First-principles data

r2SCAN+rVV10 gives Sn (100) on a SnO$_{2}$ (110) substrate (remark: this method failed a lab check: a work of adhesion's change between two substrates) an interface separation energy of 1.39 J/m^2, a work of adhesion (capped at twice the metal surface energy) of 1.19 J/m^2 and a wetting angle of 0 deg.
r2SCAN+rVV10 with HSE06 band edges predicts that P63mc ZnS(10-10) [4H polytype] on Fm-3m LiF(100) has an E$_{v}$(film) - E$_{v}$(substrate) of 3.79 eV and an E$_{c}$(film) - E$_{c}$(substrate) of -4.62 eV.
r2SCAN with HSE06 band edges gives largely disordered Ti3Ni on amorphous Al2O3 with 7 O/nm² between them (remark: a learned potential made the glass; doubtful) a Schottky barrier Φ$_{p}$ of 4.963 eV.
HSE06+SOC predicts that ZnO/Cd0.1875Zn0.8125O on Mg0.3125Zn0.6875O(0001) has an E$_{c}$(second layer) - E$_{c}$(first layer) of -0.458 eV, a theoretical E$_{g}$(first layer) of 2.472 eV and a theoretical E$_{g}$(second layer) of 1.916 eV.